Computed values

When Ti2TaRe3 [P3m1] is calculated with MACE-MPA-0 (machine-learned potential), the arithmetic mean of the Voigt and Reuss shear moduli is 90.03 GPa, the VRH Young's modulus is 242.8 GPa, the single-crystal elastic constant C11 is 403.6 GPa, the single-crystal elastic constant C12 is 220.7 GPa, the single-crystal elastic constant C13 is 205.9 GPa and the single-crystal elastic constant C33 is 345.4 GPa. When CaCdF4 [P4/mmm] is calculated with PET-OMAD-S (machine-learned potential), the arithmetic mean of the Voigt and Reuss shear moduli is 33.99 GPa, the VRH Young's modulus is 91.44 GPa, the highest zone-center phonon frequency of the computed cell is 388.2 1/cm, the formation energy referenced to the Fm-3m phases of CaF2 and CdF2 is 1.051 meV atom⁻¹, the Voigt-Reuss-Hill Poisson ratio ν_VRH is 0.345 and the polycrystalline longitudinal sound velocity is 5.469 km s⁻¹. We ran AM05 on Pb2ZnSSe2 [Imm2] and found that its arithmetic mean of the Voigt and Reuss shear moduli is 15.85 GPa, its VRH Young's modulus is 40.82 GPa, its Voigt-Reuss-Hill Poisson ratio ν_VRH is 0.287, its polycrystalline longitudinal sound velocity is 2.776 km s⁻¹ and its transverse sound velocity v_t of the polycrystalline aggregate is 1.517 km s⁻¹. We ran GFN1-xTB (tight binding) on In2GaAl2P5 [R3m] and found that its arithmetic mean of the Voigt and Reuss shear moduli is 31.49 GPa, its VRH Young's modulus is 82.12 GPa, its single-crystal elastic constant C11 is 115.3 GPa, its single-crystal elastic constant C12 is 48.14 GPa, its single-crystal elastic constant C13 is 42.67 GPa and its single-crystal elastic constant C33 is 131.5 GPa. We ran MACE-MPA-0 (machine-learned potential) on Ti6Ga2C [P-62m] and found that its arithmetic mean of the Voigt and Reuss shear moduli is 60.37 GPa, its VRH Young's modulus is 155.7 GPa, its single-crystal elastic constant C11 is 189.8 GPa, its single-crystal elastic constant C12 is 73.66 GPa, its single-crystal elastic constant C13 is 97.15 GPa and its single-crystal elastic constant C33 is 195.9 GPa. We ran PBEsol on Cd2TiSe2S2 [Fmm2] and found that its arithmetic mean of the Voigt and Reuss shear moduli is 11.29 GPa, its VRH Young's modulus is 29.52 GPa, its Voigt-Reuss-Hill Poisson ratio ν_VRH is 0.307, its polycrystalline longitudinal sound velocity is 3.015 km s⁻¹ and its transverse sound velocity v_t of the polycrystalline aggregate is 1.590 km s⁻¹. When CsCaSbCl6 [P312] is calculated with PBEsol, the arithmetic mean of the Voigt and Reuss shear moduli is 4.37 GPa, the VRH Young's modulus is 11.78 GPa, the single-crystal elastic constant C11 is 24.00 GPa, the single-crystal elastic constant C12 is 15.34 GPa and the single-crystal elastic constant C13 is 9.23 GPa. We ran PET-OMat-S (machine-learned potential) on LuCoF6 [R-3] and found that its arithmetic mean of the Voigt and Reuss shear moduli is 20.44 GPa, its VRH Young's modulus is 46.18 GPa, its single-crystal elastic constant C11 is 48.93 GPa, its single-crystal elastic constant C12 is -10.02 GPa, its single-crystal elastic constant C13 is 16.46 GPa and its single-crystal elastic constant C33 is 57.04 GPa. When In5GaP2Bi4 [C2] is calculated with PET-OMat-S (machine-learned potential), the arithmetic mean of the Voigt and Reuss shear moduli is 18.01 GPa, the VRH Young's modulus is 46.43 GPa, the Voigt-Reuss-Hill Poisson ratio ν_VRH is 0.289, the polycrystalline longitudinal sound velocity is 3.105 km s⁻¹, the transverse sound velocity v_t of the polycrystalline aggregate is 1.692 km s⁻¹ and the Debye temperature (elastic) is 173.6 K. We ran MACE-MPA-0 (machine-learned potential) on MnCu5 [Cmmm] and found that its arithmetic mean of the Voigt and Reuss shear moduli is 45.80 GPa, its VRH Young's modulus is 122.5 GPa, its Voigt-Reuss-Hill Poisson ratio ν_VRH is 0.338, its polycrystalline longitudinal sound velocity is 4.750 km s⁻¹, its transverse sound velocity v_t of the polycrystalline aggregate is 2.352 km s⁻¹ and its Debye temperature (elastic) is 339.1 K. We ran PET-MAD-S 1.6 (machine-learned potential) on Sc2InYN4 [P4mm] and found that its arithmetic mean of the Voigt and Reuss shear moduli is 119.7 GPa, its VRH Young's modulus is 290.4 GPa, its single-crystal elastic constant C11 is 353.6 GPa, its single-crystal elastic constant C12 is 67.65 GPa, its single-crystal elastic constant C13 is 104.2 GPa and its single-crystal elastic constant C33 is 265.5 GPa. When Al3NPAs [Imm2] is calculated with r2SCAN, the arithmetic mean of the Voigt and Reuss shear moduli is 59.79 GPa, the VRH Young's modulus is 151.3 GPa, the Voigt-Reuss-Hill Poisson ratio ν_VRH is 0.265, the empirically predicted hardness H_V is 9.028 GPa and the polycrystalline longitudinal sound velocity is 7.579 km s⁻¹.